When LiBiNb2O7 in #39 is calculated with hybrid DFT (HSE06), the total magnetic moment per atom is 0.0 μB/atom.

When NbAlB4 in #191 is calculated with DFT (r2SCAN), the total magnetic moment per atom is 0.0 μB/atom.

When Mg3Pd2AgH3 in #47 is calculated with DFT (r2SCAN), the total magnetic moment per atom is 0.0 μB/atom.

When CaGe2Br6 in #162 is calculated with r²SCAN+rVV10, the total magnetic moment per atom is 0.0 μB/atom.

When MoO3·H2O in #4 is calculated with r²SCAN+rVV10, the total magnetic moment per atom is 0.0 μB/atom.

We ran DFT (r2SCAN) on dimagnesium titanate in #62 and found that its total magnetic moment per atom is 0.0 μB/atom.

When MgZnMo3N5 in #156 is calculated with DFT (r2SCAN), the total magnetic moment per atom is 0.0 μB/atom.

When RbKTeSe2 in Cm is calculated with hybrid DFT (HSE06), the total magnetic moment per atom is 0.0 μB/atom.

We ran DFT (PBEsol) on NaYN in #129 and found that its total magnetic moment per atom is 0.0 μB/atom.

When Ca2BiAlO6 in #148 is calculated with hybrid DFT (HSE06), the total magnetic moment per atom is 0.0 μB/atom.

When BaCa3TiN4 in #88 is calculated with DFT (r2SCAN), the total magnetic moment per atom is 0.0 μB/atom.

When ZnInAlS3 in #160 is calculated with DFT (r2SCAN), the total magnetic moment per atom is 0.0 μB/atom.

When SrCuZnH in #129 is calculated with DFT (r2SCAN), the total magnetic moment per atom is 0.0 μB/atom.

When TiTcCo in #46 is calculated with DFT (r2SCAN) (remark: the magnetic order is undecided), the total magnetic moment per atom is 0.0 μB/atom.

We ran DFT (r2SCAN) on Na2PbHgTe4 in #121 and found that its total magnetic moment per atom is 0.0 μB/atom.

When Na2NiP2 in P21/c is calculated with DFT (r2SCAN), the total magnetic moment per atom is 0.0 μB/atom.